{"formula": "Zn2PtHf", "sg": "Cmcm, #63", "xc": "DFT-r2SCAN", "free-carrier plasma frequency [eV]": 4.39, "root-mean-square Fermi velocity [×10⁵ m/s]": 4.76, "resistivity–mean free path product (ρλ) [×10⁻¹⁶ Ω m²]": 13.4, "ħω_p,min [eV]": 4.25, "maximum plasma frequency [eV]": 4.64, "ρ × λ (best axis) [×10⁻¹⁶ Ω m²]": 11.9}
{"formula": "Y3RhGa5", "sg": "P-62m", "xc": "DFT-r2SCAN", "avg. Im ε_inter for λ from 800 to 2500 nm": 26}
{"formula": "MnGaF5", "sg": "C2/c", "xc": "r²SCAN+U", "bulk elastic modulus [GPa]": 87}
{"formula": "InScMgSe3", "sg": "Cmcm, #63", "xc": "r²SCAN+rVV10 shifted to the HSE06 gap", "calculated blueshift of the absorption onset from the bandgap [eV]": 0.56, "direct absorption onset at α = 10 μm⁻¹ [eV]": 2.75, "coefficient of direct absorption for 589 nm light [per μm]": 0.00, "ideal solar cell efficiency η (thickness L = 0.5 μm, direct absorption) [%]": 10.0}